Computed values

substitutional vanadium on an ruthenium site in a-Ru50Ti50, averaged over sites | PBEsol on r2SCAN geometries (remark: not checked against measurements; a learned potential made the glass) | substitutional formation energy referenced to bulk V and bulk Ru 0.52 eV
one Sc atom filling a single Si vacancy in the top atomic layer of the Si-terminated (10-12) facet of TaSi2 | BEEF-vdW on rescaled rev-vdW-DF2 geometries (remark: the same calculation in rev-vdW-DF2 missed its lab check on pure metals) | energy to replace one silicon atom with scandium using the elemental solids as reservoirs 0.47 eV | energy of segregation from the corresponding site 4.2 Å deep to this site (negative if favorable) -0.90 eV
In in place of one Ni atom 4.3 Å below the Al-terminated NiAl(100) surface | BEEF-vdW on rescaled rev-vdW-DF2 geometries (remark: the same calculation in rev-vdW-DF2 missed its lab check on pure metals; the clean slab may be magnetic) | substitution energy of In for Ni (In referenced to gas-phase InH3 minus 3/2 H2, Ni to ferromagnetic bulk Ni) 1.21 eV
substitutional indium on an copper site in a-Cu50Ta50, averaged over sites | DFT-r2SCAN (remark: not checked against measurements; a learned potential made the glass; only 2 sites gave a value) | substitutional formation energy referenced to bulk In and bulk Cu 0.53 eV
ScSi(010) slab with one Sb atom substituted at the Si site 5.4 Å below its Sc-terminated surface, lattice parameters c < a < b | r2SCAN+rVV10 on rescaled rev-vdW-DF2 geometries (remark: the same calculation in rev-vdW-DF2 missed its lab check on pure metals; run without spin, though it may be magnetic) | Sb-on-Si defect formation energy E_f (chemical potentials: gas-phase SbH3 − 3/2 H2 for Sb, elemental solid for Si) -0.67 eV
δ-Ni2Si(100) slab in which one Ni atom 0.7 Å below the Ni-terminated surface is replaced by Sc, Sc relaxes to an off-site position, axes chosen so that b < a < c | r2SCAN+rVV10 on rescaled rev-vdW-DF2 geometries (remark: the same calculation in rev-vdW-DF2 missed its lab check on pure metals; the clean slab may be magnetic; run without spin, though it may be magnetic) | substitution energy of Sc for Ni relative to solid Sc and ferromagnetic bulk Ni -0.30 eV
Ir in place of one Ru atom 2.1 Å below the Ru(0001) surface | r2SCAN+rVV10 on rescaled rev-vdW-DF2 geometries (remark: the same calculation in rev-vdW-DF2 missed its lab check on pure metals) | energy to replace one ruthenium atom with iridium using the elemental solids as reservoirs -0.06 eV | energy of segregation from the corresponding site 4.2 Å deep to this site (negative if favorable) 0.19 eV
Mo in place of one Si atom 0.5 Å below the Si/Ti-terminated C54-TiSi2(131) surface, axes a < b < c | BEEF-vdW on rescaled rev-vdW-DF2 geometries (remark: the same calculation in rev-vdW-DF2 missed its lab check on pure metals) | energy to replace one silicon atom with molybdenum using the elemental solids as reservoirs 0.75 eV | energy of segregation from the corresponding site 4.6 Å deep to this site (negative if favorable) -0.94 eV
substitutional gold on an zirconium site in a-Zr41Si11N48, averaged over sites | RPBE on r2SCAN geometries (remark: not checked against measurements; a learned potential made the glass) | substitutional formation energy referenced to bulk Au and bulk Zr 3.43 eV
La on W's site in amorphous W64B20N16, mean over sites | RPBE on r2SCAN geometries (remark: not checked against measurements; a learned potential made the glass) | substitutional formation energy referenced to bulk La and bulk W 1.56 eV
substitutional potassium on an zirconium site in a-ZrB2, averaged over sites | DFT-r2SCAN (remark: not checked against measurements; a learned potential made the glass) | substitutional formation energy referenced to bulk K and bulk Zr 5.00 eV
substitutional Zn at a site 1.8 Å below the Cu(100) surface | BEEF-vdW on rescaled rev-vdW-DF2 geometries (remark: the same calculation in rev-vdW-DF2 missed its lab check on pure metals) | energy to replace one copper atom with zinc using the elemental solids as reservoirs -0.19 eV | energy of segregation from the corresponding site 5.4 Å deep to this site (negative if favorable) 0.05 eV
substitutional antimony on an titanium site in a-Ti47N33O20, averaged over sites | DFT-r2SCAN (remark: not checked against measurements; a learned potential made the glass) | substitutional formation energy referenced to bulk Sb and bulk Ti 5.98 eV
Rh in place of one Ta atom 2.2 Å below the Ta(110) surface | rev-vdW-DF2 (remark: this method missed its lab check on pure metals) | energy to replace one tantalum atom with rhodium using the elemental solids as reservoirs -0.89 eV | energy of segregation from the corresponding site 4.6 Å deep to this site (negative if favorable) 0.48 eV
substitutional zirconium on an titanium site in a-TiB2, averaged over sites | DFT-r2SCAN (remark: not checked against measurements; a learned potential made the glass) | substitutional formation energy referenced to bulk Zr and bulk Ti 0.44 eV
Zr_Mo in the outermost atomic layer of Mo(111) | r2SCAN+rVV10 on rescaled rev-vdW-DF2 geometries (remark: the same calculation in rev-vdW-DF2 missed its lab check on pure metals) | energy to replace one molybdenum atom with zirconium using the elemental solids as reservoirs -1.10 eV | energy of segregation from the corresponding site 5.2 Å deep to this site (negative if favorable) -1.24 eV
single Zr-for-Si substitution 0.6 Å under the mixed Co–Si termination of CoSi(100) | r2SCAN+rVV10 on rescaled rev-vdW-DF2 geometries (remark: the same calculation in rev-vdW-DF2 missed its lab check on pure metals; the slab may have a lower magnetic state; the clean slab may be magnetic) | energy to replace one silicon atom with zirconium using the elemental solids as reservoirs 0.37 eV
Ir in place of one Rh atom 0.5 Å below the Si-terminated MnP-type RhSi(011) surface, axes b < a < c | r2SCAN+rVV10 on rescaled rev-vdW-DF2 geometries (remark: the same calculation in rev-vdW-DF2 missed its lab check on pure metals) | energy to replace one rhodium atom with iridium using the elemental solids as reservoirs 0.24 eV | energy of segregation from the corresponding site 3.3 Å deep to this site (negative if favorable) 0.04 eV
Pd_Mo in MoSi2(10-11) (hexagonal, Si termination, site depth 4.6 Å) | BEEF-vdW on rescaled rev-vdW-DF2 geometries (remark: the same calculation in rev-vdW-DF2 missed its lab check on pure metals) | energy to replace one molybdenum atom with palladium using the elemental solids as reservoirs 1.52 eV
Ge substituting for one Si atom at a depth of 2.6 Å in Si/Ti-terminated Ti5Si3(0001) | RPBE on rescaled rev-vdW-DF2 geometries (remark: the same calculation in rev-vdW-DF2 missed its lab check on pure metals) | energy to replace one silicon atom with germanium using the elemental solids as reservoirs 0.25 eV
Ag_Ti in the outermost atomic layer of Ti(0001) | rev-vdW-DF2 (remark: this method missed its lab check on pure metals; magnetic, but relaxed without spin) | energy to replace one titanium atom with silver using the elemental solids as reservoirs -0.58 eV | energy of segregation from the corresponding site 4.5 Å deep to this site (negative if favorable) -0.69 eV
substitutional Pt on the Ta site 3.3 Å below the N-terminated ε-TaN(10-11) surface | BEEF-vdW on rescaled rev-vdW-DF2 geometries (remark: the same calculation in rev-vdW-DF2 missed its lab check on pure metals) | energy to replace one tantalum atom with platinum using the elemental solids as reservoirs 3.81 eV
substitutional Pd at a site 1.8 Å below the Rh(100) surface | rev-vdW-DF2 (remark: this method missed its lab check on pure metals) | energy to replace one rhodium atom with palladium using the elemental solids as reservoirs 0.36 eV | energy of segregation from the corresponding site 3.7 Å deep to this site (negative if favorable) 0.09 eV
single Cu_Ti substitution 0.2 Å below the (100) surface of TiN | RPBE on rescaled rev-vdW-DF2 geometries (remark: the same calculation in rev-vdW-DF2 missed its lab check on pure metals) | energy to replace one titanium atom with copper using the elemental solids as reservoirs 4.01 eV | energy of segregation from the corresponding site 4.2 Å deep to this site (negative if favorable) -0.42 eV
one Rh atom filling a single Al vacancy in the top atomic layer of the Al-terminated (100) facet of RuAl | RPBE on rescaled rev-vdW-DF2 geometries (remark: the same calculation in rev-vdW-DF2 missed its lab check on pure metals) | energy to replace one aluminum atom with rhodium using the elemental solids as reservoirs 1.70 eV | energy of segregation from the corresponding site 5.8 Å deep to this site (negative if favorable) -0.44 eV
H in place of one Mo atom 4.1 Å below the Si-terminated Mo3Si(110) surface, H sits at the side of the vacancy, whose formation is included | r2SCAN+rVV10 on rescaled rev-vdW-DF2 geometries (remark: the same calculation in rev-vdW-DF2 missed its lab check on pure metals) | substitutional formation energy of H on the Mo site relative to ½ H2(g) and bulk Mo 2.24 eV
substitutional lanthanum on an tungsten site in a-Ni55W45, averaged over sites | RPBE on r2SCAN geometries (remark: not checked against measurements; a learned potential made the glass; only 1 site gave a value) | substitutional formation energy referenced to bulk La and bulk W 1.29 eV
Mg in place of one Ni atom 3.4 Å below the ferromagnetic Ni(100) surface | BEEF-vdW on rescaled rev-vdW-DF2 geometries (remark: the same calculation in rev-vdW-DF2 missed its lab check on pure metals) | substitution energy of Mg for Ni relative to solid Mg and ferromagnetic bulk Ni -0.19 eV | energy of segregation from the corresponding site 5.2 Å deep to this site (negative if favorable) 0.02 eV
substitutional tantalum on an tungsten site in a-W36Si14N50, averaged over sites | PBEsol on r2SCAN geometries (remark: not checked against measurements; a learned potential made the glass) | substitutional formation energy referenced to bulk Ta and bulk W -1.15 eV
substitutional indium on an molybdenum site in a-Mo2C, averaged over sites | RPBE on r2SCAN geometries (remark: not checked against measurements; a learned potential made the glass) | substitutional formation energy referenced to bulk In and bulk Mo 1.72 eV
Re on Ti's site in amorphous Ti35Al15N50, mean over sites | DFT-r2SCAN (remark: not checked against measurements; a learned potential made the glass) | substitutional formation energy referenced to bulk Re and bulk Ti 3.45 eV
substitutional beryllium on an tungsten site in a-W64B20N16, averaged over sites | DFT-r2SCAN (remark: not checked against measurements; a learned potential made the glass) | substitutional formation energy referenced to bulk Be and bulk W 0.51 eV